Q: What does r²SCAN give for a carbon-on-nitrogen substitution (CN) (next to 3 Hf and 3 Zr) in Hf₂ZrN₂ [#160] (1 of 14 replaced)?
A: The DOS within ~0.4 eV of EF is 0.361 states/eV per atom.

Task: estimate the PBEsol result for CsRbPdS2 [Imm2] (remark: without LO-TO splitting).
Answer: top zone-centre optical mode 317 1/cm

Task: estimate the TM result for Ga₂AlInSe₆ [#8] (remark: doubtful: it includes the strain energy of another functional's geometry).
Answer: enthalpy of mixing ΔH_mix from the Cmc21 end members GaAlSe₃ and GaInSe₃ 5.545 meV/atom

Task: estimate the r²SCAN result for the (100) surface of Fe3Ni4Ga [I4/mmm] (3.5 Å film).
Answer: total magnetic moment per atom 1.45 μ_B/atom

Q: What does LDA give for neutral antisite selenium on the tin sublattice (SeSn) (next to 6 Se) in Hf₂Sn₂S₃Se₅ [#156] (supercell size: 36 atoms)?
A: The calculated widest DOS gap near the Fermi level EF is 0.311 eV and the calculated electronic gap between occupied and empty levels is 0.311 eV.

Q: What does HSE06 give for Ni substituting for Ir in IrAs3 [Im-3] (1 in 8)?
A: The calculated electronic gap between occupied and empty levels is 0.000 eV.

Q: What does r²SCAN give for GaSn15Si12Ge20 [P1]?
A: The DOS within ~0.4 eV of EF is 0.092 states/eV per atom.

Q: What does PBEsol give for a rhenium-on-silicon substitution (ReSi) (site 2 of 2) in palladium silicide (Pd₂Si) [#189] (x_Re = 11.1%)?
A: The DOS within ~0.4 eV of EF is 0.328 states/eV per atom.

Q: What does vdW-DF-cx give for a neutral nitrogen self-interstitial (Nᵢ) in Ga₂AlBN₄ [#111] (supercell size: 32 atoms)?
A: The calculated electronic gap between occupied and empty levels is 0.764 eV.

Q: What does rVV10 give for a neutral tellurium self-interstitial (Teᵢ) in GeBi₂Sb₂Te₇ [#164] (supercell size: 36 atoms)?
A: The calculated widest DOS gap near the Fermi level EF is 0.294 eV and the calculated electronic gap between occupied and empty levels is 0.294 eV.

Q: What does LDA give for BaCaIrGa(112̄0) [#160] (8.6 Å thick layer) (remark: doubtful: it includes the strain energy of another functional's geometry)?
A: The surface energy is 0.88 J/m^2.

Q: What does PBEsol give for a copper-on-silicon substitution (CuSi) in Sc₅Si₃ [#193] (1 of 12 replaced)?
A: The energy of substitution is 2.11 eV.

Q: What does r²SCAN give for Ir substituting for Rh in Rh2CuGe [Fm-3m] (1 in 16)?
A: The DOS within ~0.4 eV of EF is 0.403 states/eV per atom.

Task: estimate the PET-OMAD-S (machine-learned potential) result for Mg₃YSc₃ [#176].
Answer: GH 25.53 GPa, E_Hill 63.91 GPa, elastic stiffness c11 70.60 GPa, elastic stiffness c12 32.45 GPa, elastic stiffness c13 21.71 GPa and elastic stiffness c33 93.86 GPa

Q: What does mTASK give for a neutral vacant indium site (VIn) (4-fold site) in MgCdIn₄O₈ [#160] (supercell size: 28 atoms)?
A: The net spin magnetisation per cell is 3 Bohr magnetons and the largest local magnetic moment (spin contribution) is 0.568 Bohr magnetons.

Q: What does r2SCAN+SOC give for a calcium-on-strontium substitution (CaSr) (12-fold site) in Sr₉In₃O₂ [#164] (1 of 18 replaced) (remark: doubtful: it includes the strain energy of another functional's geometry)?
A: The energy of substitution is -0.08 eV.

Q: What does SevenNet-l3i5 (machine-learned potential) give for Y₂HfP₃(001) [#139] (16.3 Å thick layer)?
A: The surface energy is 0.75 J/m^2.

Task: estimate the r²SCAN result for AlGa₇Ge₄O₂₀ [#3].
Answer: average bond length from Ga to its 5 closest atoms 1.947 angstrom and average bond length from Al to its 5 closest atoms 1.918 angstrom

Task: estimate the PET-OMat-S (machine-learned potential) result for Mn2NiPtS4O16 [C2/m].
Answer: mean atomic volume 12.6 Å3/atom

Q: What does r2SCAN+D3(BJ)-ATM give for an arsenic-on-selenium substitution (AsSe) in Fr₂PdSe₂ [#71] (1 of 14 replaced) (remark: doubtful: it includes the strain energy of another functional's geometry)?
A: The energy of substitution is 1.56 eV.

Task: estimate the r²SCAN result for an indium-on-copper substitution (InCu) (site 1 of 2) in Sr₂Cu₃O₅ [#65] (1 of 12 replaced).
Answer: energy of substitution -0.84 eV

Q: What does LDA give for a phosphorus-on-boron substitution (PB) in Mg₂B [#12] (1 of 18 replaced) (remark: doubtful: it includes the strain energy of another functional's geometry)?
A: The energy of substitution is -0.14 eV.

Q: What does HSE06 give for a neutral vacant germanium site (VGe) in La₈Ge₃AsTe₄ [#166] (supercell size: 32 atoms)?
A: The DOS within ~0.4 eV of EF is 0.306 states/eV per atom.

Q: What does HSE06 give for the (001) surface of CsAuTeSe2 [C2/c] (14.5 Å film)?
A: The mean nearest-neighbour distance is 2.687 angstrom, the separation of the film's two opposite outermost atomic planes is 14.40 angstrom and the closest atom–atom distance is 2.412 angstrom.

Task: estimate the optPBE-vdW result for a neutral cesium self-interstitial (Csᵢ) in Cs₃GeF₇ [#127] (44-atom supercell, referenced to the pure elements) (remark: doubtful: it includes the strain energy of another functional's geometry).
Answer: E_form 2.32 eV

Q: What does r²SCAN give for a neutral Nb vacancy in NbWMo6 [P4/mmm] (32-atom cell, from the pure elements)?
A: The E_form is 3.94 eV.

Q: What does HISS give for a neutral vacant carbon site (VC) in a sheet of CBiO₃ (supercell size: 40 atoms) (remark: doubtful)?
A: The calculated widest DOS gap near the Fermi level EF is 2.114 eV.

Task: estimate the r²SCAN result for Al substituting for Ge in Ni5CuGe2 [Pbam] (1 in 8).
Answer: energy of substitution -0.97 eV

Q: What does HISS+SOC give for a (110) film of Cs₂RbScF₆ (approximately 13 Å thick, indexed in the unit cell of the ordered structure)?
A: The E_vac − E_CBM is 1.17 eV.

Task: estimate the HSE06 result for a phosphorus-on-selenium substitution (PSe) (4-fold site) in Sr₂SnSe₄ [#40] (1 of 16 replaced).
Answer: calculated widest DOS gap near the Fermi level EF 1.179 eV, calculated electronic gap between occupied and empty levels 1.086 eV, net spin magnetisation per cell 1 Bohr magnetons and largest local magnetic moment (spin contribution) 0.413 Bohr magnetons

Q: What does HSE06 give for As substituting for S (5-fold site) in SrYCuS3 [Cmcm] (1 in 18)?
A: The calculated widest DOS gap near the Fermi level EF is 1.809 eV and the calculated electronic gap between occupied and empty levels is 0.000 eV.

Task: estimate the r2SCAN+SOC result for Sn₄Cd₂Te₅S [#65].
Answer: DOS within ~0.4 eV of EF 0.161 states/eV per atom